Relaxed structures from a DFT study of the aqueous equilibrium [Cr(CH3N5)(OH)(H2O)4]²⁺ + CH2N5⁻ ⇌ [Cr(CH3N5)2(OH)2(H2O)2]⁺ + H2O; ligand, in any protonation state: 5-aminotetrazolate

They can include metastable forms and fragments. Learned potentials proposed many of the starting structures.

A dissolved species (2 C, 1 Cr, 12 H, 10 N and 4 O atoms, charge +1, quartet), relaxed in B3LYP-D4 in a continuum of water:
29
pbc="F F F"
Cr 0.519 0.64 -0.578
N 2.484 0.541 2.269
C 1.525 -0.373 2.153
N 0.666 -0.5 1.123
N -0.159 -1.537 1.407
N 0.137 -2.044 2.537
N 1.183 -1.339 3.03
H 3.165 0.468 3.019
H 2.695 1.056 1.398
N -1.593 -1.699 -2.167
C -2.149 -0.848 -1.314
N -1.52 0.151 -0.67
N -2.443 0.785 0.088
N -3.59 0.25 -0.051
N -3.441 -0.773 -0.923
H -0.562 -1.649 -2.222
H -2.12 -2.487 -2.528
O 0.195 1.841 -2.252
O 0.986 -0.813 -1.709
O 2.279 1.346 -0.367
O -0.149 2.274 0.568
H 1.017 2.198 -2.63
H 1.562 -1.461 -1.276
H -1.081 2.158 0.84
H 2.94 0.842 -0.864
H 1.601 -1.567 3.932
H -4.231 -1.36 -1.194
H 0.354 2.486 1.372
H -0.27 1.413 -2.992

A dissolved species (2 C, 1 Cr, 12 H, 10 N and 4 O atoms, charge +1, quartet), relaxed in B3LYP-D4 in a continuum of water:
29
pbc="F F F"
Cr -0.457 -0.773 -0.564
N 2.922 3.363 -0.915
C 2.465 2.073 -0.871
N 3.268 0.988 -0.771
N 2.445 -0.05 -0.694
N 1.218 0.386 -0.746
N 1.173 1.72 -0.858
H 3.878 3.475 -1.241
H 2.275 4.047 -1.297
N -2.759 -0.883 2.018
C -1.525 -0.487 2.305
N -0.488 -0.396 1.446
N 0.579 0.069 2.142
N 0.262 0.267 3.358
N -1.043 -0.068 3.493
H -2.866 -1.336 1.096
H -3.429 -1.038 2.765
O -1.468 0.973 -0.838
O -2 -1.855 -0.44
O -0.426 -1.067 -2.597
O 0.838 -2.316 -0.254
H -1.521 0.003 4.392
H -2.041 1.017 -1.623
H -0.787 1.683 -0.939
H -2.596 -1.796 -1.203
H 0.426 -0.98 -3.057
H -0.815 -1.906 -2.9
H 1.76 -2.009 -0.397
H 0.712 -3.105 -0.808

A dissolved species (2 C, 1 Cr, 12 H, 10 N and 4 O atoms, charge +1, quartet), relaxed in B3LYP-D4 in a continuum of water:
29
pbc="F F F"
Cr 0.527 0.716 -0.424
N 2.386 0.2 2.436
C 1.454 -0.701 2.144
N 0.637 -0.683 1.073
N -0.172 -1.766 1.159
N 0.094 -2.437 2.209
N 1.103 -1.798 2.847
H 2.611 0.854 1.666
H 3.039 0.028 3.195
N -1.429 -1.529 -2.321
C -2.057 -0.753 -1.448
N -1.491 0.206 -0.693
N -2.474 0.762 0.051
N -3.598 0.218 -0.199
N -3.371 -0.733 -1.134
H -0.402 -1.419 -2.35
H -1.918 -2.273 -2.807
O 0.24 2.187 -1.873
O 1.078 -0.523 -1.754
O 2.254 1.426 -0.031
O -0.211 2.065 1.015
H 1.071 2.573 -2.199
H 1.726 -1.164 -1.425
H 0.039 2.993 0.879
H 2.942 1.067 -0.611
H 1.493 -2.157 3.719
H -4.13 -1.313 -1.496
H -1.189 2.041 1.041
H -0.252 1.912 -2.666

A dissolved species (2 C, 1 Cr, 12 H, 10 N and 4 O atoms, charge +1, quartet), relaxed in B3LYP-D4 in a continuum of water:
29
pbc="F F F"
Cr 1.254 0.141 -0.235
N -1.724 1.946 0.045
C -0.957 1.832 1.124
N 0.22 1.184 1.202
N 0.658 1.289 2.478
N -0.169 1.953 3.183
N -1.189 2.307 2.367
H -1.277 1.662 -0.839
H -2.531 2.562 0.056
N -1.564 -1.169 -2.004
C -1.191 -1.77 -0.88
N -0.158 -1.422 -0.092
N -0.113 -2.314 0.924
N -1.043 -3.177 0.815
N -1.738 -2.863 -0.301
H -2.412 -1.451 -2.486
H -1.072 -0.295 -2.232
O 2.24 -0.864 1.332
O 0.217 0.904 -1.645
O 2.679 1.38 -0.287
O 2.32 -1.103 -1.528
H -1.978 2.857 2.708
H -2.541 -3.417 -0.6
H 2.326 -0.297 2.12
H 1.696 -1.626 1.621
H 0.705 1.56 -2.165
H 2.404 2.285 -0.497
H 1.824 -1.421 -2.301
H 3.115 -0.672 -1.886

A dissolved species with 12 outer waters (2 C, 1 Cr, 36 H, 10 N and 16 O atoms, charge +1, quartet), relaxed in B3LYP-D4 in a continuum of water:
65
pbc="F F F"
Cr 0.049 0.174 -0.853
N -2.569 2.449 -1.108
C -2.561 1.646 -0.042
N -1.645 0.699 0.233
N -1.994 0.147 1.415
N -3.051 0.697 1.875
N -3.431 1.637 0.988
H -1.983 2.117 -1.889
H -3.404 2.993 -1.302
N -2.748 -1.218 -2.35
C -1.991 -2.056 -1.636
N -0.857 -1.746 -0.979
N -0.448 -2.879 -0.364
N -1.253 -3.842 -0.6
N -2.226 -3.362 -1.395
H -3.478 -1.606 -2.94
H -2.268 -0.347 -2.63
O 1.012 -0.344 0.853
O -0.857 0.751 -2.445
O 0.833 1.916 -0.549
O 1.61 -0.507 -1.948
H -4.29 2.221 1.142
H -3.007 -3.972 -1.74
H 1.746 0.194 1.225
H 1.137 -1.255 1.2
H -0.264 0.922 -3.191
H 0.575 2.55 -1.235
H 1.89 0.119 -2.676
H 2.445 -0.689 -1.428
O 3.94 -0.746 -0.669
H 3.909 -1.207 0.2
H 3.912 0.21 -0.447
O 1.168 -2.863 1.957
H 0.516 -2.484 2.594
H 0.645 -3.086 1.154
O -4.288 -4.905 -2.344
H -3.995 -5.6 -2.955
H -4.789 -5.375 -1.658
O -5.667 3.182 1.353
H -6.495 2.676 1.31
H -5.697 3.628 2.215
O 0.852 1.113 3.924
H 0.522 1.712 3.211
H 0.347 0.28 3.811
O 4.59 2.224 -2.52
H 4.296 2.191 -1.581
H 4.778 3.159 -2.695
O 3.441 1.992 -0.041
H 3.456 1.698 0.894
H 2.468 1.981 -0.276
O 2.386 1.233 -3.797
H 3.21 1.624 -3.406
H 2.669 0.821 -4.627
O -0.583 -1.311 3.4
H -1.095 -0.901 2.661
H -1.245 -1.609 4.042
O 3.103 0.723 2.396
H 3.418 -0.206 2.419
H 2.397 0.813 3.081
O 0.176 2.872 1.886
H 0.385 2.522 0.974
H -0.762 3.109 1.855
O 3.758 -1.937 1.869
H 2.884 -2.388 1.942
H 4.413 -2.55 2.235
